r²SCAN run on Ca16CoSi7O32 (space group P1) (remark: the magnetic order is undecided) finished: total magnetic moment per atom = 0.09 μB/atom
r2SCAN+rVV10 run on Na2Cu(C3H2O3N3)4·6H2O (space group P-1) (remark: the magnetic order is undecided) finished: total magnetic moment per atom = 0.02 μB/atom